Simulation summary

formula & symmetry & system & lab value & method & result \\
\hline
HgCu2SiTeS3 & No. 8 & - & - & r2SCANh & net moment 0.00 μB/atom \\
antifluorite Be2C & - & - & Young's modulus 313.81 GPa (293 K) & DFT (r2SCAN) & shear modulus 243 GPa; Young's modulus 524 GPa \\
CoNi2 & Immm & - & - & DFT (r2SCAN) & volume 10.6 Å³/atom \\
CuAl3Sb2Se2 & P-4m2 & temperature: 300, grain: 20, mass of: Sb, mass: 74.9 & - & Boltzmann equation in the hybrid HSE06, with Sb's mass set to 74.9 & mean lattice thermal conductivity in grains of 20 nm at 300 K by the Boltzmann equation in HSE06, with one element's mass changed 1.87 W/(m K) \\
AgNiY4 & No. 216 & - & - & DFT (r2SCAN) & spin polarisation of the current, negative for the minority spin 0.00 %; lowest plasma frequency of any direction 1.00 eV; highest plasma frequency of any direction 1.00 eV; resistivity times mean free path 57.4 10⁻¹⁶ Ω m²; resistivity times mean free path, along the best axis 57.4 10⁻¹⁶ Ω m²; resistivity times mean free path, along the worst axis 57.4 10⁻¹⁶ Ω m² \\
LuMnSi & Pnma & - & - & DFT (r2SCAN) & energy of formation -0.66 eV/atom \\
ordered Ge0.25Si0.75O2 & No. 154 & - & - & DD-r2SCANH with spin-orbit coupling & excess of the least direct gap over the band gap by DD-r2SCANH 0.06 eV \\
Ga5Na2Ge3 & No. 115 & - & - & DFT (r2SCAN) & volume 20.5 Å³/atom \\
Ti6Na2O13 & No. 12 & gap: HSE06, wavelength: 589, thickness: 500 & - & r2SCAN with independent particles and HSE06's gap, where absorption reaches 1 per μm & photon energy at which absorption reaches 1 per μm 4.70 eV \\
Co7Fe9 & No. 221 & - & - & r2SCAN+DMFT at 600 K with a fixed double counting, paramagnetic, with an assumed rate for phonons & resistivity at 600 K by DMFT 80 μΩ cm; Seebeck coefficient at 600 K by DMFT -1.9 μV/K \\
Bi2MgSr(102) surface & No. 139 & - & - & DFT (r2SCAN) & surface energy 0.54 J/m2 \\
Al2BeS4 & No. 121 & - & - & hybrid DFT (HSE06) & theoretical band gap 3.97 eV \\
ordered AlSe0.5S0.5 & No. 156 & - & - & vdW-DF-cx & energy of formation -0.53 eV/atom \\
kesterite ZnAg2GeS4 & No. 82 & temperature: 300 & - & Boltzmann equation in PET-OMAD, on a structure that the potential relaxed and DFT didn't & share of the lattice thermal conductivity that is tunnelling between modes at 300 K by the Boltzmann equation in a learned potential 8.38 %; share of the heat-carrying phonons' scattering that is by four-phonon collisions at 300 K by the Boltzmann equation in a learned potential 30.5 %; free path beyond which half of the heat is carried at 300 K by the Boltzmann equation in a learned potential 21.8 nm; lattice thermal conductivity along a at 300 K by the Boltzmann equation in a learned potential 1.19 W/(m K); lattice thermal conductivity along b at 300 K by the Boltzmann equation in a learned potential 1.19 W/(m K); lattice thermal conductivity along c at 300 K by the Boltzmann equation in a learned potential 1.29 W/(m K) \\
AlMn3V2(02-21) surface & No. 164 & - & - & DFT (r2SCAN) & surface energy 2.19 J/m2 \\
beta-pyrochlore Os2RbO6 & - & wavelength: 633, thickness: 10 & - & DFT-PBEsol & least plasma energy over polarisations 2.48 eV; ratio of the second-greatest to the greatest of the three principal plasma energies 1; width of the clear window above the lowest plasmon 0.10 eV; reflectance at 633 nm 89 %; plasmonic quality −ε1/ε2 at 633 nm 7.03; lightness L* 62 \\
BeCN2 & No. 119 & - & - & DFT (r2SCAN) & volume 9.5 Å³/atom \\
ordered Mg0.5Cd0.5SnAs2 & No. 82 & - & - & r2SCAN+rVV10 & net moment 0.00 μB/atom \\
L12 Ni3Ge & No. 221 & - & - & DFT-PBEsol & shear modulus 97 GPa; Young's modulus 254 GPa \\
SiSe(210) surface & No. 62 & - & - & r2SCAN+rVV10 & ionization energy 5.45 eV \\
IrZr(151) surface & No. 63 & - & - & DFT (r2SCAN) & surface energy 1.90 J/m2 \\
Pd5BaGe3 & No. 63 & - & - & DFT (r2SCAN) & shear modulus 38 GPa; Young's modulus 103 GPa \\
TaTmCa2O6 & No. 44 & - & - & DFT (r2SCAN) & volume 14.1 Å³/atom \\
ordered BeSe0.5S0.5 & No. 115 & - & - & r2SCAN+rVV10 & net moment 0.00 μB/atom \\
Cu4Pd8Sr(111) surface & No. 139 & - & - & DFT (r2SCAN) & surface energy 1.51 J/m2 \\
β-Mn-type Al2W3C & - & - & - & DFT (r2SCAN) & net moment 0.00 μB/atom \\
β-NaFeO2-type ZnGeN2 & - & temperature: 300, mass of: Ge, mass: 28.1 & - & Boltzmann equation in the hybrid HSE06, with Ge's mass set to 28.1 & share of the lattice thermal conductivity that is tunnelling between modes at 300 K by the Boltzmann equation in HSE06, with one element's mass changed 0.35 %; share of the heat-carrying phonons' scattering that is by four-phonon collisions at 300 K by the Boltzmann equation in HSE06, with one element's mass changed 3.4 %; free path beyond which half of the heat is carried at 300 K by the Boltzmann equation in HSE06, with one element's mass changed 733.9 nm; lattice thermal conductivity along a at 300 K by the Boltzmann equation in HSE06, with one element's mass changed 50.00 W/(m K); lattice thermal conductivity along b at 300 K by the Boltzmann equation in HSE06, with one element's mass changed 50.44 W/(m K); lattice thermal conductivity along c at 300 K by the Boltzmann equation in HSE06, with one element's mass changed 56.14 W/(m K) \\
Cu4KSb2 & No. 166 & - & - & DFT (r2SCAN) & theoretical band gap 0.00 eV \\
Y2BaO4 & No. 62 & - & - & PBE0 & theoretical band gap 5.60 eV \\
ordered Sn0.2Ge0.8Te0.8Se0.2 & No. 160 & - & - & r2SCAN+rVV10 & volume 27.2 Å³/atom \\
Ti2AlSi3 & Amm2 & - & - & r2SCAN, from the Fermi surface & mean plasma frequency 3.29 eV \\
CuMg2Ba2P3 & No. 194 & - & - & r2SCAN+rVV10 & shear modulus 41 GPa; Young's modulus 100 GPa \\